Ga3Co2FeZr3 (P-62m, No. 189) by MN15-L -> magnetic moment per atom 0.31 Bohr magnetons per atom
Ru3Ta, (0001)-oriented film, ~9 Å thick, outermost Ru replaced by Co by LDA -> magnetic moment per atom 0.22 Bohr magnetons per atom
Ruddlesden–Popper NiK2F4(001) surface, thickness t = 6.5 Å by r²SCAN (remark: not the ground state) -> magnetic moment per atom 0.29 Bohr magnetons per atom
CePt2RhB (P4/mmm) by PBEsol+SOC -> magnetic moment per atom 0.10 Bohr magnetons per atom
WV(100) surface (Cmmm, No. 65), thickness t = 13.8 Å by r2SCAN+D3(BJ)-ATM -> magnetic moment per atom 0.25 Bohr magnetons per atom
Mn4GaAl (Cmmm), (100) surface, 5.8 Å film by HISS -> magnetic moment per atom 2.55 Bohr magnetons per atom
In2NiDy(001) surface (Cmcm, No. 63), thickness t = 3.7 Å by PBEsol -> magnetic moment per atom 1.16 Bohr magnetons per atom
CoFeGe4 (Cmmm, No. 65) by PBEsol -> magnetic moment per atom 0.05 Bohr magnetons per atom
Hf3VSe6Te2 (Pm), sheet, 1 layer by r²SCAN -> magnetic moment per atom 0.11 Bohr magnetons per atom
CrAuTe2(10-10) surface (R-3m, No. 166), thickness t = 3.4 Å by r²SCAN -> magnetic moment per atom 0.79 Bohr magnetons per atom
MnSn2 (I4/mcm) by PBEsol -> magnetic moment per atom 0.66 Bohr magnetons per atom
Pt2W3Cr3 (R32, No. 155) by optB86b-vdW -> magnetic moment per atom 0.29 Bohr magnetons per atom
NiInO3(11-20) surface (R3c, No. 161), thickness t = 7.8 Å by r²SCAN -> magnetic moment per atom 0.20 Bohr magnetons per atom
Pd3V(111) surface (Pm-3m, No. 221), thickness t = 8.9 Å by LDA -> magnetic moment per atom 0.27 Bohr magnetons per atom
VCa2O4(010) surface (Pbam, No. 55), thickness t = 9.2 Å by HSEsol -> magnetic moment per atom 0.14 Bohr magnetons per atom
NiPdCo3 (Cmcm, No. 63) by PBEsol -> magnetic moment per atom 1.21 Bohr magnetons per atom